{"formula": "a-SnO₂", "case": "one triplet O2 molecule, at rest in the lowest-energy site of one cell, centered 2.67 Å from the nearest atom of the pristine glass, shortest O–O contact 2.63 Å", "xc": "r2SCAN+rVV10", "remark": "a learned potential made the glass; the search can miss sites where the gas takes an electron or reacts", "largest harmonic wavenumber of the guest species with the host immobilized [cm⁻¹]": 1620, "ω_harm of the guest (2nd highest mode, fixed host) [cm⁻¹]": 190, "rigid-host harmonic frequency ω of guest mode 3 (in descending order of frequency) [cm⁻¹]": 180, "4th highest harmonic eigenfrequency of the guest with the glass immobilised [cm⁻¹]": 100, "5th highest harmonic eigenfrequency of the guest with the glass immobilised [cm⁻¹]": 80, "6th highest harmonic eigenfrequency of the guest with the glass immobilised [cm⁻¹]": 60}
{"formula": "rhombohedral LaAlO3", "sg": "R-3c", "case": "F on O's site next to a vacancy of La, charge -2, atom: O with 2 Al at 1.86 to 1.87 Å and 3 La at 2.53 to 2.66 Å, 2.7 Å from the defect", "xc": "PBEsol ΔSCF on r2SCAN geometries", "remark": "such values missed their lab check", "O 1s core-level shift relative to the perfect crystal [eV]": -0.43}
{"formula": "gaseous tfac", "case": "name: the neutral radical of the trifluoroacetylacetonato ligand", "xc": "G0W0@ωB97X-D3(BJ)//ωB97X-D3(BJ)", "remark": "not checked against measurements", "ionisation energy of occupied level 25, counted from the highest, degenerate levels grouped [eV]": 23.9, "ionisation energy of occupied level 26, counted from the highest, degenerate levels grouped [eV]": 24.9, "ionisation energy of occupied level 27, counted from the highest, degenerate levels grouped [eV]": 26.0, "ionisation energy of occupied level 28, counted from the highest, degenerate levels grouped [eV]": 32.8, "ionisation energy of occupied level 29, counted from the highest, degenerate levels grouped [eV]": 33.5, "ionisation energy of occupied level 30, counted from the highest, degenerate levels grouped [eV]": 38.7}
{"formula": "decomposition of surface-bound Ir(CH₂CHCH₂)(CO)₃ to surface-bound Ir(CH₂CCH₂)(CO)₃ and H on Ir(211) with 2.2 coadsorbed CH₂CHCH₂ per nm²", "case": "1.82 nm² of surface per periodic cell", "xc": "rev-vdW-DF2", "remark": "this method missed its lab check on clean surfaces' barriers", "saddle-point energy with respect to the gaseous reactant [eV]": -3.11, "transition-state energy relative to that on the clean surface, both referenced to the gas phase [eV]": 0.83}
{"formula": "Ti₂AlN (titanium aluminum nitride)", "sg": "P6₃/mmc", "case": "O at a vacancy trap on the Ti sublattice, O adjacent to 3 Al and 1 Ti, including the cost of creating the vacancy, H₂O as O source with H₂ as by-product, elemental reservoir for the removed Ti", "xc": "r2SCAN+rVV10 on rescaled r2SCAN geometries", "remark": "not checked against measurements", "E_sol (no ZPE) [eV]": 2.21, "solution energy including r2SCAN zero-point energy [eV]": 2.00}
{"formula": "amorphous SiO2 between Ru(0001) electrodes with 1.1 more O per nm²", "case": "O atom (bonded to 1 Nb at 1.80 Å and 1 Ru at 2.05 Å with an angle of 98°; bonded to the added Nb; 2.1 Å into the amorphous SiO2 from the electrode's outer plane) at Nb on Si's site (2.5 Å into the amorphous SiO2 from the electrode's outer plane) in a stack", "xc": "PBEsol ΔSCF on r2SCAN geometries", "remark": "atoms' shifts narrowly missed their lab check; one small model of the interface; the oxide's binding energies are probably too high", "Fermi-level-referenced O 1s binding energy (calibrated with one measured line) [eV]": 530.22}
{"formula": "dimer-reconstructed Si(100)-(2×1) surface with each dimer atom capped by one F", "case": "etch step (*Si)SiF3 + Cl(g) → *Si• + SiClF3(g) (Cl• breaking the last Si-Si back bond; once the site has reacted with 2 F2), simulation cell with a 1.18 nm² cross-section parallel to the surface", "xc": "HSE06-D3(BJ)//r2SCAN+rVV10", "remark": "not checked against measurements; its electronic state is in doubt; without the halogen atom's spin-orbit coupling", "energy of reaction from the isolated reactants to the adsorbed products, without desorption [eV]": -2.79}
{"formula": "SiCl₂I₂(ads) on the mixed Ni–Si termination of NiSi(010) (unit cell edges b < a < c)", "xc": "rev-vdW-DF2", "remark": "this method missed its lab check", "Ead (negative = bound) [eV]": -0.86, "formation energy referenced to gas-phase HCl, SiH₄, HI and H₂ [eV]": -3.73}
{"formula": "amorphous oxide of Ga and Zn in the atomic ratio 2:1", "case": "O atom (bonded to 2 Ga and 1 Zn; 3.07 Å from the defect) at interstitial H (charge +1; as a hydroxyl; nearest metals Ga at 2.3 Å, Ga at 2.4 Å, Ga at 2.6 Å, Zn at 2.6 Å and Zn at 3.0 Å)", "xc": "LAK on r2SCAN geometries", "remark": "such values missed their lab check; a learned potential made the glass", "¹⁷O quadrupole coupling constant (C_Q) [MHz]": 4.98}
{"formula": "reactant complex of the gas-phase protolysis Ti(N(CH3)2)2Cl2 + HCOOH → Ti(N(CH3)2)2(HCOO)Cl + HCl", "case": "singlet spin state", "xc": "ωB97M-V//ωB97X-D3(BJ)", "remark": "not checked against measurements", "ΔH(298 K) relative to separated reactants [kJ/mol]": -40.7}
{"formula": "hexagonal lanthanum oxide", "case": "Ti replacing La, +2 charge state, S = 1/2, symmetry close to Cs", "xc": "PBEsol on HSE06 geometries", "total spin population on the La atoms [electrons]": -0.01, "total spin population on the O atoms [electrons]": 1.01, "total spin population on the Ti atoms [electrons]": -0.01}
{"formula": "SiO₂(0001) (α-quartz) bearing 9.7 F nm⁻²", "case": "etch step (*O)2SiF2 + Cl2(g) → (*O)SiClF2 + *OCl (Cl2 breaking the Si-O back bond), simulation cell with a 1.44 nm² cross-section parallel to the surface", "xc": "r2SCAN+rVV10", "zero-point correction to the activation barrier from the adsorbed state [eV]": -0.01, "ZPE(TS) − ZPE(separated reactants) [eV]": 0.00, "zero-point correction to the adsorption energy before reaction [eV]": 0.02, "ZPVE correction to ΔE_rxn (product relative to separated reactants) [eV]": 0.01}
{"formula": "unpassivated GaP(110) surface", "case": "etch step HBr(g) → Br (on 1 Ga) + H (on 1 P) (HBr splitting its H-Br bond, starting over Ga and P), simulation cell with a 1.25 nm² cross-section parallel to the surface", "xc": "RPBE//r2SCAN+rVV10", "remark": "not checked against measurements", "reactant adsorption energy before reaction (negative means binding) [eV]": 0.06, "reaction energy from the separated reactants to the product [eV]": -0.91, "ΔE_rxn for the same dissociation from isolated reactants to the lowest-energy product located (not necessarily the bonding shown in the equation) [eV]": -1.10}
{"formula": "heterobilayer of parallel GaSe-type AlSe stacked on SnS₂ in the AbC BccB configuration", "case": "stacking sequence read from the bottom up, capital letters denote anions, lattice-matched by strain", "xc": "optB86b-vdW", "remark": "not checked against measurements; sensitive to the choice of valence shells", "energy relative to AbC AbbA stacking [meV per unit cell]": 2.84, "vertical separation between the closest atomic planes of neighboring layers [Å]": 3.124}
{"formula": "surface reaction RuH(PF₃)₂_ads → RuH(PF₃)_ads + PF₃_ads at the Al/Ru-terminated (110) surface of RuAl", "xc": "RPBE//rev-vdW-DF2", "activation energy from the adsorbed reactant [eV]": 0.25}
{"formula": "amorphous InGaZnO_x (In/Ga/Zn molar ratio 1/3/6)", "case": "Zn atom (bonded to 4 O at 1.90 to 2.32 Å), sample 8, generated by quenching, no defect introduced", "xc": "HSE06 on r2SCAN geometries", "remark": "such values missed their lab check; a learned potential made the glass; the sign means little, as η is near 1", "⁶⁷Zn quadrupole coupling constant (C_Q) [MHz]": 31.8}
{"formula": "monoclinic (P21/c) HfO2 with Al on 6.25% of the cation sites, Gd on 6.25% of the cation sites and compensating vacancies on 3.12% of the O sites", "case": "stress-free, one quasi-random Hf28Al2Gd2O62 cell", "xc": "HSE06", "remark": "not checked against measurements", "min(apc, bpc, cpc) [Å]": 5.126, "median of the three pseudocubic lattice parameters [Å]": 5.167, "longest pseudocubic axis [Å]": 5.342}
{"formula": "niobium (Nb)", "sg": "Im3̄m", "case": "Pdᵢ migration", "xc": "PBEsol on r2SCAN geometries", "remark": "the same calculation in r2SCAN missed its lab check", "highest saddle-point energy relative to the substitutional solute [eV]": 3.82}
{"formula": "ordered Mg₀.₅Zn₀.₅Se", "sg": "P4̄m2", "case": "Fe replacing Mg, atomically ordered alloy", "xc": "HSE06", "remark": "this method missed its lab check on levels", "E_ZPL (electron capture, initial charge +1) [eV]": 2.32, "relaxation energy for electron capture in charge state +1 [eV]": 0.32, "mean energy of the phonons coupled to electron capture by a center of charge +1 [meV]": 27, "lower bound on the HR factor for electron capture at charge +1": 11.7, "classical nonradiative multiphonon (NMP) barrier for electron capture in charge state +1 [eV]": 3.15, "photoluminescence peak energy for radiative recombination of a conduction-band electron with the defect in charge state +1 [eV]": 2.00}
{"formula": "breaking of the Si-N bond by F⁻(aq) in silicon nitride modeled as the cluster Si(NH₂)₂(OH)-NHSiH₃", "case": "1 additional explicit water molecule(s), etchant 1 mol/L, associative pathway", "xc": "PBE0-D3(BJ)/SMD//B3LYP-D4", "remark": "this method missed its lab check; with so few waters the barrier may be far off; ωB97M-V's Si-N barriers are far below those from measured etch rates", "ΔG‡(25 °C, largest rise from reactants or any earlier minimum) [kJ/mol]": 52.9, "log10 of the Eyring rate constant per bond (s⁻¹) at 25 °C and 1 M etchant": 3.5}
{"formula": "amorphous In-Ga-Zn oxide (In:Ga:Zn = 1:4:1)", "case": "Zn atom (bonded to 4 O; 2.76 Å from the defect) at an O vacancy (charge 0; the missing O was bonded to 3 Ga; nearest metals Ga at 2.2 Å, Ga at 2.3 Å, Ga at 2.3 Å, Zn at 2.8 Å and Ga at 3.1 Å)", "xc": "LAK on r2SCAN geometries", "remark": "such values missed their lab check; a learned potential made the glass; includes a lasting rearrangement of the glass", "⁶⁷Zn quadrupole coupling constant (C_Q) [MHz]": 21.4}
{"formula": "rock-salt CaO with 2 Ba for Ca in 16 formula units", "case": "one quasi-random cell, stress-free, space group Fmmm, pseudocubic axes a ≤ b ≤ c", "xc": "LDA", "remark": "the same calculation in r2SCAN+rVV10 missed its lab check", "frequency of the soft mode polarized along a [cm⁻¹]": 91, "frequency of the soft mode polarized along b [cm⁻¹]": 91, "frequency of the c-polarised soft phonon [cm⁻¹]": 109, "soft-mode share of the a-axis lattice permittivity": 0.18, "fractional soft-mode contribution to ε_ion along b": 0.18, "soft-mode fraction of the ionic dielectric constant along c": 0.43}
{"formula": "Ta₄N₃ (tantalum nitride)", "sg": "I4/mmm", "case": "F at a vacancy trap on the N sublattice, most favorable of the nonequivalent N sites, F surrounded by 5 Ta and 4 N, counting the cost of creating the vacancy, F supplied by HF with H₂ evolution, N chemical potential from its elemental phase", "xc": "PBEsol on rescaled r2SCAN geometries", "remark": "not checked against measurements", "E_sol (no ZPE) [eV]": 4.03, "solution energy including r2SCAN zero-point energy [eV]": 3.98}
{"formula": "amorphous oxide of Ga and Zn in the atomic ratio 1:2", "case": "Zn atom (neighbours O at 1.86, 1.90, 2.02 and 2.13 Å; nearest metal Zn at 2.91 Å), sample 3, generated by quenching, no defect introduced", "xc": "LAK ΔSCF on r2SCAN geometries", "remark": "not checked against measurements; a learned potential made the glass", "Zn 2p BE shift vs. mean Zn BE of the defect-free film [eV]": -0.58}
{"formula": "α-gallium nitride", "case": "B replacing Ga adjacent to a Be interstitial, lowest-energy configuration for each charge state", "xc": "HSE06", "remark": "not checked against measurements", "Ω_rel at q = 0 [Å^3]": 3.3, "slope of the defect formation energy versus biaxial strain in the (001) plane (tensile positive) for charge state 0 [meV/%]": -177, "strain derivative of the defect formation energy for uniaxial stress along [100] (tensile strain positive), charge state 0, minimum over defect orientations [meV/%]": -154, "rate of change of the formation energy with uniaxial-stress tensile strain along [100], q = 0, highest value over orientations [meV/%]": 127}
{"formula": "reaction Al(CH3CH(CH2)CH3)2(dmap)* → Al(CH3CH(CH2)CH3)2* + dmap* on Al-terminated Ni2Al3(10-11)", "case": "dmap: 1-dimethylamino-2-propoxide", "xc": "rev-vdW-DF2", "remark": "this method missed its lab check", "activation energy from the adsorbed reactant [eV]": 0.64, "saddle-point energy with respect to the gaseous reactant [eV]": -1.36}
{"formula": "monoclinic gallium oxide", "case": "Cl replacing O adjacent to Zn replacing Ga, charge +1, spin 1/2, on the Ga site with 4 O at a mean 1.84 Å and the O site with 3 Ga at a mean 1.91 Å, about C1 symmetry, nucleus: Cl with 1 Zn at 2.31 Å and 2 Ga at 2.35 to 2.37 Å, part of the defect, 3.18 Å from the atom with the most spin", "xc": "HSE06", "quadrupolar coupling constant CQ of chlorine-35 [MHz]": 13.5, "ηQ": 0.39, "Voronoi spin population of the atom [electrons]": 0.004, "atomic p spin population ρp (PAW sphere) [electrons]": 0.004}
{"formula": "amorphous In-Ga-Zn oxide (In:Ga:Zn = 2:1:2)", "case": "Ga atom (bonded to 4 O at 1.80 to 1.88 Å), defect-free, quenched sample 6", "xc": "r2SCAN", "remark": "such values missed their lab check; a learned potential made the glass", "C_Q (e²qQ/h) of ⁷¹Ga [MHz]": -15.9, "asymmetry parameter η of the electric field gradient tensor": 0.50}
{"formula": "single-layer α-In₂Se₃-structured AlGaTe₃ with atomic planes Te/Al/Te/Ga/Te from the bottom up", "case": "relative to polar (tetrahedral site at bottom), AbCaB stacking with both metal sites octahedral and the middle anion centred, polar lattice", "xc": "PBEsol", "remark": "not checked against measurements; rough, as the gap is nearly or fully closed; the gap closes away from the polar form, so it's sensitive to the k-mesh; the polar form is unstable", "E − E_polar [meV per 5-atom cell]": 8.76}
{"formula": "Ru(0001) surface with a monolayer of hydrogen adsorbed at fcc hollow sites", "case": "C atom (in C12H33HfN4, which has no bond to the surface; bonded to 2 H, N and C; C-N 1.46 Å, C-C 1.51 Å) of reacted Hf(NEtMe)4 (turned into C12H33HfN4 (with H from the slab, with no bond to the surface)), surface coverage 0.63 nm⁻²", "xc": "RPBE ΔSCF on r2SCAN+rVV10 geometries", "remark": "its lab check passed, but had no case like this; other products may be lower; the hole is probably overscreened in this small cell", "C 1s BE (vs. EF, one-point calibration to experiment) [eV]": 286.02}
{"formula": "reaction IrCl(CO)3* → IrCl(CO)2* + CO* on Si-terminated IrSi(011) (axes b < a < c) precovered with 19.1 Ir per nm²", "case": "1.57 nm² of surface per periodic cell", "xc": "RPBE//rev-vdW-DF2", "remark": "an adsorbed state may be short-lived; it may split as it lands", "activation energy from the adsorbed reactant [eV]": 0.04}
{"formula": "SiO₂ on the (0001) and (000-1) surfaces of 4H-SiC", "case": "Si dangling bond (backed by three C) with P in place of the Si (charge +1; spin moment 1 μB; 0.9 Å into the 4H-SiC from the interface at the Si face (0001) of 4H-SiC; nearest its centre are P at 0.0 Å, C at 1.8 Å and C at 1.8 Å) in a stack", "xc": "PBEsol on HSE06 geometries", "remark": "atoms' shifts narrowly missed their lab check; one small model of the interface", "defect-induced chemical shift of the carbon 1s binding energy (initial state, one atom, 3rd highest value among 3 environments at 1.8 Å from the defect centre) [eV]": 1.34, "defect-induced ΔEB(C 1s) (initial state, one atom 1.8 Å from the defect center, 2nd highest of 3 distinct values there) [eV]": 1.45, "defect-induced C 1s core-level binding energy shift (initial-state approximation, single atom at 1.8 Å from the defect centre, highest-valued of 3 groups there) [eV]": 1.54, "defect-induced initial-state Si 2p binding-energy shift averaged over 3 atoms 3.0 Å from the defect center (lower-valued of 2 site types at that distance) [eV]": 0.56, "mean initial-state Si 2p core-level shift (CLS) in binding energy due to the defect for 2 atoms at 3.0 Å from its centre (higher in value of 2 inequivalent sets there) [eV]": 0.64, "initial-state contribution to the defect-induced Si 2p binding-energy shift ΔEB, averaged over 2 atoms at a distance of 3.1 Å from the defect center [eV]": 0.60}